formula & symmetry & case & theory & remark & result \\
\hline
ordered Ge0.125Si0.875 & P1 & Al substituting for Si (site 6 of 14), 1/28 substitution & LDA & doubtful: it includes the strain energy of another functional's geometry & substitutional energy 0.7 eV \\
ZrTi2TaN4 & P2/m & Sn substituting for Zr, 1/4 substitution & r²SCAN & - & a 5.362 Å; unit cell dimension b 3.084 Å; cell parameter along the c axis 5.365 Å; average bond length at the dopant site (6 nearest neighbors) 2.184 Å; change in average atomic volume 0.596 % \\
Sn2BiSbSe6 & R3 & - & EV93 & - & optical transition energy (median) 3.202 eV \\
LaIrSbO (100) & P4/nmm & 6.3 Å thick layer & r²SCAN & - & average nearest-neighbor distance 2.427 Å; separation of the film's two opposite outermost atomic planes 4.653 Å; shortest interatomic contact 2.289 Å \\
La3RhZn3SnGe & P-6 & - & PET-MAD-S 1.6 (machine-learned potential) & - & arithmetic mean of the Voigt and Reuss shear moduli 32.66 GPa; polycrystalline Young's modulus (Hill) 82.30 GPa; maximum zone-centre vibrational frequency of the computational cell 165.9 cm^-1; ΔE_mix vs. P-62m La3RhZn3Sn2 and P-62m La3RhZn3Ge2 9.336 meV atom⁻¹; Voigt-Reuss-Hill Poisson ratio ν_VRH 0.260; longitudinal wave speed c_L in a polycrystal 3.714 km/s \\
Ti3Ru2Pt (101) & P4/mmm & 11.7 Å thick layer & HSE06 & - & density of states N(E) averaged over approximately E_F ± 0.2 eV 0.534 states/eV per atom \\
Hf5Ir3 & P6_3/mcm & Zr substituting for Hf (8-fold site), 1/20 substitution & PBEsol & - & substitutional energy 0.1 eV \\
Ti2InN & R3m & (11-20) surface, 4.6 Å film & HISS & - & density of states N(E) averaged over approximately E_F ± 0.2 eV 0.236 states/eV per atom \\
RbMnP & P4/nmm & neutral missing Mn atom, 24-atom host supercell & PBEsol & doubtful: the run may have ended in a false, metastable or unconverged electronic or spin state & density of states N(E) averaged over approximately E_F ± 0.4 eV 0.703 states/eV per atom; spin polarization near the Fermi level -24.91 %; net spin magnetisation per cell 10.5 μB; largest single-site spin moment (m_max) 2.335 μB \\
La5Pd2Au & I4/mcm & neutral antisite Pd on the Au sublattice, relative to the pure elements, supercell of 32 atoms & PBEsol & - & defect formation energy 0.2 eV \\
NaBi3O4Br2 (110) & Amm2 & 3.9 Å thick layer & PET-OMat-S+D3(BJ) (machine-learned potential) & - & surface energy γ 0.6 J m⁻² \\
L12 PtNi3 & Pm-3m & As substituting for Pt, 1 in 8 & PBEsol & - & a 3.592 Å; average bond length at the dopant site (12 nearest neighbors) 2.518 Å; change in average atomic volume -0.741 % \\
HfB12 (001) & Fm-3m & 3.7 Å thick layer & HSE06 & doubtful & workfunction 6.1 eV \\
ordered In0.875Ga0.125Se0.625S0.375 & - & ultrathin sheet & HSE06 & doubtful & electron affinity χ 4.1 eV \\
Si5C7 & Pmm2 & - & PBEsol & - & density of states N(E) averaged over approximately E_F ± 0.4 eV 0.111 states/eV per atom \\
Ta4Cr3 & P6/mmm & neutral missing Ta atom (14-fold site), 28-atom host supercell & rVV10 & - & density of states N(E) averaged over approximately E_F ± 0.4 eV 0.897 states/eV per atom \\